First-principles data

When HfOF2 (R-3m, rhombohedral) is calculated with r2SCAN meta-GGA, the density is 6.09 g/cm³, the energy relative to competing phases is 137 meV/atom and the E_coh is 6.58 eV per atom. When Cu6SnWSe8 (F-43m) is calculated with r2SCAN meta-GGA, the density is 6.07 g/cm³, the energy relative to competing phases is -25 meV/atom and the E_coh is 3.80 eV per atom. We ran r2SCAN meta-GGA on ordered In0.625Ga0.375 (I4/mcm, tetragonal) and found that its density is 6.88 g/cm³, its E_coh is 2.49 eV per atom and its total DOS at the Fermi energy is 0.40 per eV per atom. When LaScSiH (I4/mmm) is calculated with r2SCAN meta-GGA, the density is 4.48 g/cm³, the energy relative to competing phases is 34 meV/atom, the E_coh is 4.48 eV per atom and the total DOS at the Fermi energy is 0.31 per eV per atom.